Computed values

crystal; symmetry; case; theory; remark; result
process e⁻ + TiF4(C2H4) → TiF4⁻ + C2H4 (DEA, gas phase); -; -; ωB97M-V//ωB97X-D3(BJ); not checked against measurements; thermochemical threshold E_th(0 K) -1.61 eV
ionization of [NbO(C2O4)(OH)(H2O)2] in water to its conjugate base [NbO(C2O4)(OH)2(H2O)]⁻ and H⁺; -; ligand, in any protonation state: oxalate; r2SCAN-D4/SMD//B3LYP-D4 with 12 explicit outer waters; "the same calculation in ωB97M-V/SMD missed its lab check; the method's mean absolute error on like measurements is 2.6 log units"; ionisation constant pKa at 25 °C -0.8
Ge dangling bond (backed by two Si and one Ge) with added H near the interface of SiO2 on relaxed Si0.75Ge0.25(001); -; depth in Si0.75Ge0.25 = 0.9 Å, relative to interface 1; HISS; "one site in one model; shallow levels aren't counted; a lower structure may be missing"; stable charge state for E_F from E_V to E_C in Si0.75Ge0.25 0.00 e
Cl-covered Si(001)-2×1, strained by +3.0% in its plane; -; "reaction Sn (second layer) + Si (top layer) → Sn (top layer) + Si (second layer) (direct exchange between the top two layers; the two bonded atoms swap places directly, with no adatom or vacancy to help), 2.51 nm² cell"; HSE06-D3(BJ)//r2SCAN+rVV10; not checked against measurements; ΔE_rxn 0.13 eV
amorphous InGaZnO4; -; "Zn atom (bonded to 5 O; 2.29 Å from the defect) at interstitial H (charge +1; as a hydroxyl; nearest metals Zn at 2.3 Å, Ga at 2.5 Å, Zn at 2.6 Å, Ga at 2.7 Å and Zn at 3.4 Å)"; r2SCAN; "such values missed their lab check; a learned potential made the glass"; "⁶⁷Zn NQCC (C_Q) 13.9 MHz; η_Q 0.62"
elementary step CH3C(CH3)CH3* + * → CH3C(CH2)CH3* + H* on Ru(10-15); -; -; harmonic transition-state theory on rev-vdW-DF2; this method missed its lab check on barriers; "log10(k_f/s⁻¹) at 200 °C 13.0; log10(k_f/s⁻¹) at 300 °C 13.0; log10(k_f/s⁻¹) at 400 °C 13.0; log10 of the reverse rate constant in s⁻¹ at 300 °C, per site at unit coverages 5.9"
reaction 5 Mo(N(CH3)2)4(g) + 3 SiH4(g) → Mo5Si3(s) + 16 HN(CH3)2(g) + 4 CH3NCH2(g); -; -; CCSD(T) with measured sublimation enthalpies and rev-vdW-DF2's formation energy of the solid; -; ΔH_298K for the reaction -10.34 eV
6R-calcium disilicide; R-3m, No. 166; r2SCAN-relaxed structure; PBEsol + Boltzmann transport with a constant mean free path; "the same calculation in r2SCAN missed its lab check; so anisotropic that a polycrystal's value can lie far from the mean"; "normal Hall coefficient at 295 K (low field along a, negative for n-type conduction) 8.49 ×10⁻¹⁰ m³/C; low-field ordinary R_H (295 K, H ∥ c) -14.1 ×10⁻¹⁰ m³/C; ordinary R_H at 295 K (low-field limit, directional average, negative if electron-like) 0.955 ×10⁻¹⁰ m³/C"